First-principles data

HSE06 predicts that the (100) surface of VGeSb (space group P4/nmm) (9.0 Å film) has a calculated band gap of 0.00 eV.
WC gives a (010) thin film of PtNi₂ (about 11 Å thick, with Pd for the outermost Ni) a magnetic moment per atom of 0.52 μ_B/atom.
r2SCAN+rVV10 gives the (100) surface of LaVO₄ (space group P4/nbm) (8.6 Å film) an electron affinity of 3.99 eV.
PBEsol predicts that a chlorine atom occupying a sulfur lattice site in Pd₂AgS₃ (space group P3̄m1) (1 in 18) has an energy of substitution of -0.28 eV.
r2SCAN gives neutral nickel on the copper site (site 3 of 3) in Pt₂NiCu₅ (space group Pbam) (32-atom cell) a density of states within about 0.4 eV of the Fermi energy of 0.780 states/eV per atom.
MACE-MPA-0 (machine-learned potential) gives the (100) surface of ZrTiSi2 (space group Pmn21) (7.4 Å film) a surface formation energy of 1.87 J m⁻².
MACE-MPA-0 (machine-learned potential) gives ZnMoO₄ (space group C2/c) a B0 of 76 GPa.
LDA+U gives rock-salt NpS a calculated band gap of 0.00 eV.
r2SCAN predicts that the (010) surface of AgCdAlTe₃ (space group Cm) (6.6 Å film) has a surface formation energy of 0.29 J m⁻².
PBEsol predicts that the neutral rhodium vacancy (site 1 of 4) in MnFe₂Rh₉ (space group P4/mmm) (48-atom cell) (remark: not the ground state; doubtful) has a total magnetic moment per cell of 35.59 μ_B.
PBEsol predicts that Cd substituting for In in In2GaAs3 (space group I-4m2) (25% Cd) has a calculated HOMO-LUMO gap of 0.000 eV.
BLYP predicts that a neutral Mo-on-Pt antisite (site 5 of 5) in MoCoPt14 (space group P4/mmm) (32-atom cell) has a density of states within about 0.4 eV of the Fermi energy of 1.128 states/eV per atom, an electron spin polarization in an energy window around EF of -12.84 %, a total magnetic moment per cell of 6.235 μ_B and a max. atomic spin moment ms of 2.009 μ_B.